At the r2SCAN level, Nb3Mo (P4/mmm) shows a volume of 17.3 Å³/atom.